Formula, Space group, Method, Result
MoRu3P2, Pmc21, DFT (r2SCAN), unscreened plasma energy of free electrons 1.84 eV; least unscreened plasma energy over polarisations 1.35 eV; sunlight absorbed by an opaque piece 41 %; daylight through a 10 nm film 13 %; width of hyperbolic range 0.00 eV; mean interband ε2 from 800 to 2500 nm 38
tetragonal AuLaOSe, #100, hybrid DFT (HSE06), calculated least direct gap 2.04 eV; calculated band gap with spin-orbit coupling 1.97 eV; calculated least direct gap with spin-orbit coupling 1.97 eV
V12CoSn3, Pmmm, DFT (r2SCAN), "electrons per atom (filled shells, V 3d) 4.0; band centre from the Fermi level (filled shells, V 3d) -1.56 eV; electrons per atom (filled shells, Co 3d) 7.7; band centre from the Fermi level (filled shells, Co 3d) -2.40 eV; electrons per atom (filled shells, Sn 5s) 1.3; band centre from the Fermi level (filled shells, Sn 5s) -8.66 eV"
rhombohedral Ag3BO3, #167, r2SCAN + SOC, valence spin splitting 0.00 meV; valence spin splitting coefficient α 0.00 eV Å; conduction spin splitting 0.00 meV; conduction spin splitting coefficient α 0.00 eV Å
monoclinic O7Pb2Te2, #8, DFT (r2SCAN), mean Bader basin volume (Pb) 22.7 Å³; mean Bader basin volume (Te) 16.1 Å³; mean Bader basin volume (O) 15.9 Å³
VFeZn2, I4/mmm, DFT (r2SCAN), interband ε2 (0.5 eV) 62; interband ε2 (0.75 eV) 41; interband ε2 (1 eV) 33; interband ε2 (1.25 eV) 29; interband ε2 (1.5 eV) 25; interband ε2 (2 eV) 20
orthorhombic GePaSe3, #26, r2SCAN+rVV10 shifted to the HSE06 gap, refractive index at long wavelengths 3.50; electronic permittivity 12.2; refractive index at 589 nm 3.23; birefringence at long wavelengths 0.738; birefringence at 589 nm 0.250; onset of direct absorption at 1 per μm 0.59 eV
rhombohedral Cu3F3O4P, #146, DFT (r2SCAN), volume 14 Å³/atom